v2-sregTM gives a neutral Ti-on-Al antisite (6-fold site) in Ti3Al3Si2C4 in P-3m1 (48-atom cell) a density of states within about 0.4 eV of the Fermi energy of 0.225 states/eV per atom.

DFT-LDA gives Be12Fe in I4/mmm a density of states within about 0.4 eV of the Fermi energy of 0.213 states/eV per atom.

optB88-vdW gives $\mathrm{V_{Ca}}^{0}$ (next to 2 Ag, 6 Ca and 6 Pd) in Ca$_6$Pd$_5$Ag in Cmmm (36 atoms/cell) a density of states within about 0.4 eV of the Fermi energy of 0.378 states/eV per atom.

BEEF-vdW predicts that ScNi4Au in F-43m has a density of states within about 0.4 eV of the Fermi energy of 1.073 states/eV per atom.